First-principles data

According to mBEEF, CrIr3 in Pm-3m has a net magnetic moment of 0.4 μB per atom.
According to HSE06, rhombohedral Sc7NiI12 in R-3, No. 148 has a calculated gap between filled and empty levels of 1.042 eV and a largest spin moment on one atom of 0.694 μB.
At the LDA level, monoclinic Mg2Ge2PAs3 in C2, No. 5 shows a calculated widest gap near the Fermi level of 0.832 eV and a calculated gap between filled and empty levels of 0.832 eV.
According to HSE06, a neutral Hf vacancy (site 1 of 2) in Hf2Ta5MoC6 in P1 (28-atom cell, from the pure elements) (remark: doubtful: it includes the strain energy of another functional's geometry) has a formation energy of 4.9 eV.
According to PBEsol, AlPtPd2 in C2/m has a density of states within about 0.4 eV of the Fermi level of 0.717 states/eV per atom, a shear modulus (Hill average) of 74.34 GPa, a Young's modulus (Hill average) of 199.6 GPa, a Poisson's ratio (Hill average) of 0.343, a longitudinal speed of sound in a polycrystal of 4.968 km/s and a transverse speed of sound in a polycrystal of 2.430 km/s.
At the WC level, cubic MgRh2 in Fd-3m, No. 227 shows a formation energy of -0.2 eV per atom.
At the BEEF-vdW level, a (001)-oriented surface of orthorhombic BaIrIn2 in Cmcm, No. 63 (t_film = 12.1 Å) shows a density of states within about 0.2 eV of the Fermi level of 0.604 states/eV per atom.
According to HSE06, an Al-on-Hg substitution in monoclinic Hg2As3Br in C2/c, No. 15 (on 1 of 12 sublattice sites) has a calculated widest gap near the Fermi level of 1.357 eV and a calculated gap between filled and empty levels of 0.000 eV.
According to r²SCAN+D3(BJ)-ATM, a (11-20)-oriented surface of trigonal Li2Nb2Se3S in P3m1, No. 156 (t_film = 6.9 Å) (remark: doubtful: the gap is so narrow that the bands may be crossed or inverted) has a calculated band gap of 0.1 eV.
At the BEEF-vdW level, an Ir-on-Co substitution in cubic TaCoGe in F-43m, No. 216 (on 1 of 8 sublattice sites) shows a substitution energy of 0.0 eV.
At the r2SCAN level, trigonal CsPbInBr6 in P312, No. 149 shows a calculated band gap of 3.0 eV.
At the r²SCAN+SOC level, orthorhombic CsRbPdSe2 in Imm2, No. 44 (remark: doubtful: it includes the strain energy of another functional's geometry) shows a formation energy of -1.0 eV per atom.
According to LDA, orthorhombic BaSrPd2Pb6 in Amm2, No. 38 has a density of states within about 0.4 eV of the Fermi level of 0.396 states/eV per atom.
According to PBEsol, a La-on-Ba substitution in rhombohedral Ba3Cr2S6 in R-3c, No. 167 (on 1 of 12 sublattice sites) (remark: not the ground state; doubtful: the moment doesn't fit the electron count, so bands are partly filled on this k-mesh) has a net spin moment of the cell of 24.86 μB and a largest spin moment on one atom of 3.308 μB.
According to LDA, delafossite PdCoO2 in R-3m has a density of states within about 0.4 eV of the Fermi level of 0.377 states/eV per atom.
At the MACE-MPA-0 (machine-learned potential) level, a Mg-on-Ca substitution in hexagonal CaSO4 in P6422, No. 181 (on 1 of 6 sublattice sites) shows a substitution energy of 2.3 eV.
According to HISS, the (110) surface of Ti3MnPd4 in P4/mmm (8.7 Å film) has a work function of 4.3 eV.
At the r2SCAN level, the (10-10) surface of InGa3Al2N6 in P31m (9.6 Å film) shows an ionization potential of 6.2 eV.
At the r2SCAN level, trigonal BaCaZn2Sn2 in P-3m1, No. 164 shows a density of states within about 0.2 eV of the Fermi level of 0.157 states/eV per atom.
According to LAK, Zr4Pd4In2BiSb in I-4 (remark: doubtful: it includes the strain energy of another functional's geometry) has an energy of mixing from Zr2Pd2InSb and Zr2Pd2InBi in the I-42d structure of 0.504 meV/atom.
At the MACE-MPA-0+D3(BJ) (machine-learned potential) level, tetragonal CdInGaGeN4 in I-4, No. 82 shows a bulk modulus of 151 GPa.
At the PBEsol level, the (001) surface of EuVO4 in I41/a (11.3 Å film) shows a mean distance to the nearest neighbour of 1.818 Å, a distance between the film's outermost nuclei of 10.27 Å and a shortest distance between two atoms of 1.681 Å.
At the PBEsol level, trigonal Mn2CoFe3 in P-3m1, No. 164 shows an energy of mixing from CoFe and MnFe in the Pm-3m structure of 49.38 meV/atom.
At the r2SCAN level, a P-on-Si substitution in monoclinic SnGe6Si in Pm, No. 6 (16.7% P doping) shows a lattice constant a of 7.079 Å, a lattice constant b of 4.081 Å, a lattice constant c of 7.059 Å, a mean distance from the doped site to its 4 nearest neighbours of 2.456 Å and a change in volume per atom of 0.512 %.
At the PET-OMAD-S (machine-learned potential) level, an As-on-Sn substitution (site 5 of 6) in monoclinic Sn3Ge3Si in Cm, No. 8 (on 1 of 18 sublattice sites) shows a substitution energy of 0.3 eV.
At the r²SCAN-L level, a neutral Se monovacancy (next to 4 Mo) in Chevrel-phase Mo6AgSe8 (30-atom supercell, referenced to the pure elements) (remark: doubtful: it includes the strain energy of another functional's geometry) shows a formation energy of 2.1 eV.
At the r2SCAN level, triclinic MgCd3HgSeTe4 in P1, No. 1 shows a bulk modulus of 42 GPa.
According to r2SCAN, a Ga-on-Sn substitution in rhombohedral K2SrSnBr6 in R3, No. 146 (on 1 of 4 sublattice sites) has a net spin moment of the cell of 1 μB and a largest spin moment on one atom of 0.387 μB.
According to r2SCAN, a (10-10)-oriented surface of hexagonal BaBr2 (t_film = 14.6 Å) has an electron affinity of 2.3 eV.
According to PET-OMat-S (machine-learned potential), monoclinic K2CdGeSe2S2 in C2, No. 5 has a transverse speed of sound in a polycrystal of 1.697 km/s and an elastic Debye temperature of 186.5 K.
According to r²SCAN+rVV10, orthorhombic Mn5Ga6 in Immm, No. 71 has a net magnetic moment of 1.5 μB per atom.
According to PBEsol, a (100)-oriented surface of tetragonal FeCo8 in I4/mmm, No. 139 (t_film = 7.4 Å) has a density of states within about 0.2 eV of the Fermi level of 1.153 states/eV per atom, a spin polarisation near the Fermi level of -69.48 % and a largest spin moment on one atom of 2.473 μB.